[HSE06//r²SCAN+rVV10] Si(110):H, one H on each top Si atom, after substituting Cl for 7.2 H per nm², removal of one surface atom as SiCl(g), 1.25 nm² cell (remark: not checked against measurements; an upper bound): ΔE_removal at the most favorable site found, with any ligands drawn from the surface = 4.91 eV
[rev-vdW-DF2//r²SCAN+rVV10] Br/Cu(111) with 1.5 Br atoms nm⁻² adsorbed on the originally clean surface, removal of one surface atom as Cu(g), 0.66 nm² cell (remark: not checked against measurements; an upper bound): ΔE_removal at the most favorable site found, with any ligands drawn from the surface = 4.16 eV